{"compound": "rubidium sodium tin fluoride (Rb₂NaSnF₆)", "space_group": "#225", "method": "DFT-r2SCAN", "formation energy [eV per atom]": -2.81}
{"compound": "intermetallic NaMg₂Pt", "space_group": "#225", "method": "DFT-r2SCAN", "formation energy [eV per atom]": -0.43}